First-principles data

Formula & Space group & Method & Calculated widest gap near the Fermi level [eV] & Calculated gap between filled and empty levels [eV] \\
\hline
cesium tetraiodocadmate & No. 11 & GGA-PBEsol & 2.769 & 2.769 \\